Calculated properties

| Formula | Symmetry | Functional | Result |
|---|---|---|---|
| orthorhombic Ca2HfS4 | Cmmm | r²SCAN | energy above the ground-state hull 4 meV atom⁻¹; cohesion energy 5.37 eV per atom; density ρ 3.69 g/cc; spin-orbit-corrected formation energy per atom -2.180 eV per atom |
| orthorhombic ZnCrVO4 | Imma | r2SCAN+U | energy above the ground-state hull 5 meV atom⁻¹; density ρ 5.26 g/cc |